formula & space group & functional & result \\
\hline
Sr2MnIr4Ge3 & P-4m2 & r²SCAN & mean Sr Bader volume 16.9 Å³; mean Mn Bader volume 12.4 Å³; mean Ir Bader volume 23.6 Å³; mean Ge Bader volume 15.6 Å³ \\
FeSi$_2$ (iron disilicide) & C2/m & r²SCAN & mean Fe Bader volume 11.8 Å³; mean Si Bader volume 12.2 Å³ \\
Cd$_4$Be$_3$Si$_3$O$_{12}$S & P$\bar{4}$3n & r²SCAN & mean Cd Bader volume 17.7 Å³; mean Be Bader volume 1.4 Å³; mean Si Bader volume 2.8 Å³; mean O Bader volume 15.7 Å³; mean S Bader volume 31.3 Å³ \\
Sc$_6$PtGe$_2$Se$_3$ & C2/m & r²SCAN & mean Sc Bader volume 11.3 Å³; mean Pt Bader volume 31.4 Å³; mean Ge Bader volume 30.3 Å³; mean Se Bader volume 29.8 Å³ \\
SrLa$_5$In$_3$ intermetallic & P$\bar{6}$2m & r²SCAN & mean Sr Bader volume 22.8 Å³; mean La Bader volume 29.3 Å³; mean In Bader volume 44.6 Å³ \\
hafnium zirconium sulfide HfZr$_3$S$_8$ & R$\bar{3}$m & r²SCAN+rVV10 & mean Hf Bader volume 12.1 Å³; mean Zr Bader volume 12.2 Å³; mean S Bader volume 28.9 Å³ \\
La$_3$Fe$_2$Ga$_9$ intermetallic & Immm & r²SCAN & mean La Bader volume 22.1 Å³; mean Fe Bader volume 15.7 Å³; mean Ga Bader volume 19.6 Å³ \\
VCr intermetallic & Imma & r²SCAN & mean V Bader volume 11.6 Å³; mean Cr Bader volume 13.6 Å³ \\
YNiBC & P4/nmm & r²SCAN & mean Y Bader volume 13.2 Å³; mean Ni Bader volume 12.1 Å³; mean B Bader volume 6.5 Å³; mean C Bader volume 16.4 Å³ \\
thallium silver zinc chloride TlAgZn$_2$Cl$_6$ & C2/c & r²SCAN+rVV10 & mean Tl Bader volume 30.9 Å³; mean Ag Bader volume 21.8 Å³; mean Zn Bader volume 12.6 Å³; mean Cl Bader volume 31.0 Å³ \\
K2TlLaCl6 & P21/c & r²SCAN+rVV10 & mean K Bader volume 22.0 Å³; mean Tl Bader volume 32.2 Å³; mean La Bader volume 20.6 Å³; mean Cl Bader volume 36.6 Å³ \\
MgAu$_2$Al intermetallic & P6$_3$/mmc & r²SCAN & mean Mg Bader volume 6.0 Å³; mean Au Bader volume 28.4 Å³; mean Al Bader volume 8.6 Å³ \\
SrZn2Sn2 & P4/nmm & r²SCAN & mean Sr Bader volume 20.7 Å³; mean Zn Bader volume 19.6 Å³; mean Sn Bader volume 31.0 Å³ \\
Y$_2$Rh$_2$Cu$_{15}$ intermetallic & R$\bar{3}$m & r²SCAN & mean Y Bader volume 14.8 Å³; mean Rh Bader volume 16.5 Å³; mean Cu Bader volume 13.0 Å³ \\
lithium iron scandium oxide Li$_2$FeScO$_4$ & Imma & r²SCAN+U & mean Li Bader volume 3.1 Å³; mean Fe Bader volume 7.6 Å³; mean Sc Bader volume 8.0 Å³; mean O Bader volume 13.9 Å³ \\
yttrium copper silicide YCu$_4$Si$_2$ & Cmmm & r²SCAN & mean Y Bader volume 14.8 Å³; mean Cu Bader volume 13.3 Å³; mean Si Bader volume 16.6 Å³ \\
KGeH$_2$ & P1 & r²SCAN & mean K Bader volume 23.0 Å³; mean Ge Bader volume 32.0 Å³; mean H Bader volume 11.7 Å³ \\
lanthanum iridium gallium germanide La$_2$Ir$_4$GaGe$_3$ & P$\bar{4}$m2 & r²SCAN & mean La Bader volume 20.1 Å³; mean Ir Bader volume 22.3 Å³; mean Ga Bader volume 13.2 Å³; mean Ge Bader volume 14.7 Å³ \\
Mg$_3$Pt$_2$Zn$_4$ intermetallic & P$\bar{3}$m1 & r²SCAN & mean Mg Bader volume 5.6 Å³; mean Pt Bader volume 27.5 Å³; mean Zn Bader volume 16.2 Å³ \\
Ca$_2$Cu$_3$Al$_2$ intermetallic & C2/m & r²SCAN & mean Ca Bader volume 15.6 Å³; mean Cu Bader volume 24.3 Å³; mean Al Bader volume 16.6 Å³ \\
NpOs$_2$ intermetallic & Fd$\bar{3}$m & r²SCAN & mean Np Bader volume 18.1 Å³; mean Os Bader volume 17.9 Å³ \\
Li$_2$ZrGeTe$_4$ & P2/m & r²SCAN+rVV10 & mean Li Bader volume 4.2 Å³; mean Zr Bader volume 15.4 Å³; mean Ge Bader volume 18.8 Å³; mean Te Bader volume 41.2 Å³ \\
cesium rhenium hydride Cs$_2$ReH$_9$ & P$\bar{6}$2m & r²SCAN & mean Cs Bader volume 40.4 Å³; mean Re Bader volume 13.5 Å³; mean H Bader volume 10.0 Å³ \\
ZrVRu$_2$ intermetallic & Fm$\bar{3}$m & r²SCAN & mean Zr Bader volume 12.1 Å³; mean V Bader volume 10.6 Å³; mean Ru Bader volume 19.5 Å³ \\
barium scandium oxide BaSc$_2$O$_4$ & Pnma & r²SCAN & mean Ba Bader volume 20.6 Å³; mean Sc Bader volume 8.7 Å³; mean O Bader volume 13.9 Å³ \\
MgZn intermetallic & Pm$\bar{3}$m & r²SCAN & mean Mg Bader volume 6.4 Å³; mean Zn Bader volume 28.3 Å³ \\
Zr$_2$InBi$_2$ intermetallic & P4/mbm & r²SCAN+rVV10 & mean Zr Bader volume 17.0 Å³; mean In Bader volume 27.8 Å³; mean Bi Bader volume 31.9 Å³ \\
Ba$_2$AuIn$_3$ intermetallic & Cm & r²SCAN & mean Ba Bader volume 29.0 Å³; mean Au Bader volume 33.6 Å³; mean In Bader volume 31.7 Å³ \\
titanium vanadium silicide Ti$_3$V$_2$Si$_3$ & P6$_3$/mcm & r²SCAN & mean Ti Bader volume 11.6 Å³; mean V Bader volume 10.5 Å³; mean Si Bader volume 19.5 Å³ \\
lanthanum iridium zinc phosphide La$_2$Ir$_3$ZnP$_4$ & P$\bar{4}$m2 & r²SCAN & mean La Bader volume 19.6 Å³; mean Ir Bader volume 19.4 Å³; mean Zn Bader volume 12.4 Å³; mean P Bader volume 15.9 Å³ \\
Sc3WB7 & Cmcm & r²SCAN & mean Sc Bader volume 9.9 Å³; mean W Bader volume 13.1 Å³; mean B Bader volume 10.3 Å³ \\
Zr$_8$MoSn$_2$ intermetallic & Immm & r²SCAN & mean Zr Bader volume 19.4 Å³; mean Mo Bader volume 27.0 Å³; mean Sn Bader volume 31.2 Å³ \\